monoclinic LiCr5Se8 [C2/m, no. 12] by DFT (r2SCAN) => largest atomic moment 3.31 μB, magnetisation 0.62 T, size of the spin polarisation at Fermi level 90 %, lead of parallel spins over the best other order 37 meV per magnetic atom
tetragonal TiCr2H4 [I4/mmm, no. 139] by DFT (r2SCAN) => volume 7.9 Å³/atom
orthorhombic BaCo2O4 [Imm2, no. 44] by r2SCAN+U => density 4.81 g/cm³
trigonal Cs3Ag(CN)2 [P-3m1, no. 164] by hybrid DFT (HSE06) => calculated band gap 2.56 eV
RbNaCu6S4 [Cm] by DD-r2SCANH with spin-orbit coupling => excess of the least direct gap over the band gap by DD-r2SCANH 0.00 eV
NbPdSi [Pnma] by DFT (PBE) => energy of formation -0.69 eV/atom
Ti3Sn [Cmcm] by DFT (r2SCAN) => energy of formation -0.33 eV/atom
orthorhombic LiNi2O4 [Imma, no. 74] by r2SCAN+U => density 4.86 g/cm³, energy above competing phases 121 meV/atom, states at Fermi level 0.30 per eV per atom
cubic ScAgSn [F-43m, no. 216] by DFT (r2SCAN) => energy of formation -0.31 eV/atom
orthorhombic CsK2Br3 [Cmcm, no. 63] by r2SCAN+rVV10 => energy of formation -1.89 eV/atom
B1 AlN by r2SCAN+rVV10 => net moment 0.00 μB/atom
rhombohedral HfTa3O6 [R-3, no. 148] by DFT (r2SCAN) => energy of formation -2.88 eV/atom